## tetragonal LaInTe (space group P4/nmm)
r2SCAN+rVV10 results
formation energy: -1.2 eV/atom

## rhombohedral HfTa2Nb5 (space group R-3m)
r²SCAN results
logarithmic mean energy of the phonons that couple in r2SCAN: 12.7 meV
London penetration depth without defects in r2SCAN: 50 nm
coherence length without defects in r2SCAN: 18 nm
spread of the superconducting gap over the Fermi surface in r2SCAN: 22 %
product of λ and the phonons' mean square energy in r2SCAN: 278 meV²
depairing current density without defects: 218 MA/cm²

## tetragonal KNa2PO4 (space group P-421c)
r²SCAN results
hydrostatic piezoelectric coefficient: 0.0 pC/N
largest piezoelectric shear coefficient: 6.0 pC/N
largest coupling of a shear thickness vibration: 0.6 %

## monoclinic SrCaTaN3 (space group Cc)
r2SCANh results
theoretical band gap: 3.7 eV